Calculated properties

## bare (0001) face of ruthenium, reaction AlH3(NMe3) → AlH2(NMe3)* + H* (AlH3(NMe3) = trihydrido(trimethylamine)aluminium) at a full inhibitor layer of butanethiol (bound by BuSH → C4H9S* + ½ H2; 5.7 per nm²), 1.57 nm² cell, gas at 10 Pa
transition-state theory on r2SCAN+rVV10 results
remark: not checked against measurements; from a constrained structure, not a true saddle; other bonds change too; the inhibitors move aside, over an unknown barrier; the top may be a constrained point on the way into the layer; with estimated vibrations
log10 of the net rate per site in s⁻¹ at 150 °C, for this reaction in the absence of competing ones: -24.1
log10 of the net rate per site in s⁻¹ at 250 °C, for this reaction in the absence of competing ones: -19.5
log10 of the net rate per site in s⁻¹ at 350 °C, for this reaction in the absence of competing ones: -16.4